First-principles data

When surface-hydroxylated hexagonal La2O3(0001) with a rearranged, OH-bearing structure, after replacement of 5.0 × 10¹⁴ OH/cm² with F (1.20 nm^2 surface supercell) is calculated with r²SCAN+rVV10 (remark: from a provisional projection), the mean F-La ICOHP for added F bonded to 3 La is -2.70 eV and the ⟨ICOBI⟩(F–La), added F, CN_La = 3 is 0.30.